Simulation summary

[HSE06] HfO₂ (hafnium dioxide) (Pca2₁, No. 29), Ti_Hf, net magnetization 1 μB (q = +1), 0 μB (q = 0) (remark: the same atoms are lower as another defect; such values missed their lab check): effective phonon energy (charge +1, along the +1/0 configuration coordinate) = 29 meV, relaxation energy (charge 0, from the geometry of charge +1) = 1.51 eV, Huang Rhys factor (charge 0, from the geometry of charge +1) = 41, effective phonon energy (charge 0, along the +1/0 configuration coordinate) = 33 meV, emission width at 0 K (electron capture at charge +1) = 0.61 eV
[RPBE-D3//r2SCAN+rVV10] SF₆ on amorphous Al₂O₃ (7.2 F per nm²), adsorbed as the whole molecule, 0.90 per square nanometre (remark: not checked against measurements; one small patch, and a learned potential made the glass; the surface is metastable, as it has a lower form): adsorption energy (negative if bound) = -0.27 eV
[PBE0-D3(BJ)/SMD//B3LYP-D4] H₂SO₄-mediated Si–O bond scission in the SiO₂ model cluster Si(OSiH₃)₃-OH in water, 3 additional explicit water molecules, 1 M preassociated etchant, associative pathway (remark: this method missed its lab check; the change with temperature is unreliable): log10 of the Eyring rate per bond in s⁻¹ (80 °C, 1 mol/L of preassociated etchant) = -0.7, log10 of the Eyring rate per bond in s⁻¹ (160 °C, 1 mol/L of preassociated etchant) = -0.1
[B2GP-PLYP-D3(BJ)//ωB97X-D3(BJ)] gas-phase dissociation 4-MeC6H4NH2 → C6H6N (SMILES Nc1cc[c]cc1) + CH3, parent molecule: 4-methylaniline (remark: not checked against measurements): bond dissociation energy at 0 K = 4.41 eV
[r2SCAN ΔSCF on r2SCAN+rVV10 geometries] Si(100)-(2×1), with one H on each dimer atom, C atom (in C7H10Ru; bonded to 3 C and Ru) of the adsorbed product of the step Si-H* + Ru(EtCp)(dmpd) → Si-Ru(EtCp)* + Hdmpd (dmpd = 2,4-dimethylpentadienyl), coverage 0.85 per nm² (remark: not checked against measurements; the product may have lower forms): initial-state part of the C 1s shift (relative to C bonded to 3 C and Ru in gaseous Ru(EtCp)(dmpd), 1.42, 1.43, 1.50 and 2.23 Å from its heavy neighbours) = 1.16 eV
[r2SCAN+rVV10] La/F co-substituted polar orthorhombic HfO₂, La at 3.12% of the cation sublattice and F at 1.56% of the anion sublattice, zero stress, one Hf₃₁LaO₆₃F special quasirandom structure (SQS): effective coordination number of La = 6.8, mean bond length of La = 2.354 Å, effective coordination number of Hf = 6.8, mean bond length of Hf = 2.134 Å, effective coordination number of O = 3.4, mean bond length of O = 2.135 Å
[RPBE//rev-vdW-DF2] elementary step AlF₂I* → AlFI* + F* at the Al/Ni-terminated (110) surface of NiAl: energy of the transition state relative to the gas-phase reactant = -0.53 eV
[harmonic transition-state theory on rev-vdW-DF2] surface reaction Al(CH₃)₂(ads) + TaBr₅(ads) → Al(CH₃)₂Br(ads) + TaBr₄(ads) on Al-terminated Al₃Ta(110) (remark: this method missed its lab check on barriers; a lower minimum lies just before the saddle): log10 of the forward rate constant in s⁻¹ (200 °C, per site at unit coverages) = 13.0, log10 of the forward rate constant in s⁻¹ (300 °C, per site at unit coverages) = 13.1, log10 of the forward rate constant in s⁻¹ (400 °C, per site at unit coverages) = 13.1
[harmonic transition-state theory on optB88-vdW//rev-vdW-DF2] the reaction CHNH* → HCN* + H* on Rh(111) (remark: the same calculation in rev-vdW-DF2 missed its lab check on barriers): log10 of the forward rate constant in s⁻¹ (200 °C) = 2.6, log10 of the forward rate constant in s⁻¹ (300 °C) = 4.5, log10 of the forward rate constant in s⁻¹ (400 °C) = 5.9, log10 of the backward rate constant in s⁻¹ (300 °C, per site at unit coverages) = 4.8
[PBE0-D3(BJ) on r2SCAN+rVV10 geometries] amorphous phase of Ta₂O₅, one He atom, energetically preferred site in one glass model, centered 2.79 Å from the nearest atom of the unperturbed network, closest approach He–O at 2.80 Å (remark: not checked against measurements; a learned potential made the glass): solution energy (from the free gas, negative if bound) = -0.03 eV
[r2SCAN] InGaZnO₄ (amorphous), O atom (bonded to 2 In and 2 Zn; 3.33 Å from the defect) at an O vacancy (charge +2; the missing O was bonded to 1 In, 1 Ga and 1 Zn; nearest metals Zn at 2.0 Å, Ga at 2.3 Å, In at 2.5 Å, Ga at 3.1 Å and Ga at 3.3 Å) (remark: such values missed their lab check; a learned potential made the glass; the sign means little, as η is near 1): quadrupole coupling C_Q of ¹⁷O = -1.74 MHz, field-gradient asymmetry η = 0.92
[HSE06 + Boltzmann transport with a constant mean free path] Ca₇Ni₄Sn₁₃ (P4/m, No. 83), crystal structure from r2SCAN (remark: not checked against measurements): transverse orbital magnetoresistance Δρ/ρ (averaged over three axes, with field times mean free path at 100 T nm) = 3.9 %, transverse orbital magnetoresistance Δρ/ρ (averaged over three axes, with field times mean free path at 1000 T nm) = 85 %, longitudinal orbital magnetoresistance Δρ/ρ (averaged over three axes, with field times mean free path at 100 T nm) = 1.8 %, longitudinal orbital magnetoresistance Δρ/ρ (averaged over three axes, with field times mean free path at 1000 T nm) = 21 %